DFT results

amorphous Si3N4 with 4.3 F and 4.3 NH per nm², reaction N-H* + Hf(NEtMe)4 → N-Hf(NEtMe)3* + HNEtMe (Hf(NEtMe)4 = tetrakis(ethylmethylamido)hafnium), 1.16 nm² cell / r2SCAN+rVV10 (remark: this method missed its lab check on barriers; crowded by its periodic images; its edge-sharing tetrahedra may be unusually reactive; one patch of a glass that a learned potential made; the slab has a lower form) / activation barrier relative to the adsorbed state 0.68 eV / ΔE‡ relative to the separated reactants -0.63 eV
amorphous RuO<sub>2</sub> film on Ru(0001) bearing 3.8 OH/nm² (model of the native oxide on Ru), reaction [C6H6N]* + MoCl5 → Cl* + [C6H6N]MoCl4 at a full inhibitor layer of aniline (bound by aniline + OH* → C6H6N* + H2O; 3.8 per nm²), 1.57 nm² of surface per supercell / r2SCAN+rVV10 (remark: not checked against measurements; a structure isn't fully relaxed; from a constrained structure, not a true saddle; one patch of a glass that a learned potential made; the adsorbed precursor is ionized, so this holds only at about one per cell) / activation barrier relative to the adsorbed state 1.13 eV